Compound  System  Functional  Remark  Energy of H2's fragments side by side in r2SCAN [eV]
marcasite-type RuSb2  (101) surface  DFT-r2SCAN  on (101), next to Ru  -0.69
MnP-type FeP  (011) surface  DFT-r2SCAN  on (011), next to Fe  0.20